According to r2SCAN+U, Na5NiO2(CO3) in Pmm2 has a hole mass along the b-axis of 33 mₑ.